Calculated properties

Formula  Symmetry  Case  Method  Remark  Result
InAl2AsBi2  Cm  (010) surface, 6.7 Å film  DFT (PBEsol)  doubtful: it includes the strain energy of another functional's geometry  E_surf 0.52 J m⁻²
orthorhombic LuAlO3 (LuAP)  No. 74  -  DFT (PBE)  -  calculated VBM–CBM gap 4.61 eV
triclinic In2AlGaS6  No. 1  -  DFT (r2SCAN)  -  mean bond length at the Al site for 4-fold coordination 2.271 Å
rhombohedral InGaSc2O6  No. 146  -  MACE-MPA-0 (machine-learned potential)  -  Hill-averaged shear modulus GH 70.91 GPa; Hill-averaged Young's modulus 185.6 GPa; elastic stiffness constant C11 281.4 GPa; elastic stiffness constant C12 132.0 GPa; elastic stiffness constant C13 101.1 GPa; elastic stiffness constant C33 237.8 GPa
rhombohedral BeCdSSe (11-20)  No. 160  thickness t = 7.7 Å  PBE0@PBE  -  calculated VBM–CBM gap 3.97 eV
natroxalate (NaCO2)  -  (001) surface, thickness t = 20.8 Å  r2SCAN+rVV10  doubtful: it includes the strain energy of another functional's geometry  E_surf 2.01 J m⁻²
Hf3SSe5  R3  sheet, 2 layers  rSCAN  -  ionization energy 6.04 eV
Ge11AsSi4  P3m1  far pair  DFT (PBE)  -  calculated electronic gap between occupied and empty levels 0.000 eV